GGA-PBEsol run on diffusion of an interstitial Al atom along the Σ5[001](210) symmetric tilt GB in NiAl (CsCl structure) (remark: not checked against measurements; the defect's lowest form includes an antisite, and might come apart) finished: segregation energy from the same defect in bulk NiAl (negative if bound) = -3.84 eV